(110)-oriented Heusler LaCu$_{2}$In surface | GGA-PBE | WF 3.07 eV
LiScBi (space group P4/nmm), (001) surface | r2SCAN+rVV10 | WF 3.24 eV
yttrium platinum antimonide (YPtSb) (space group F$\bar{4}$3m), (100) slab | r²SCAN | WF 3.74 eV
lutetium osmium arsenide (LuOs$_{2}$As$_{2}$) (space group I4/mmm), (001) slab, a different cut | r2SCAN+rVV10 | WF 2.73 eV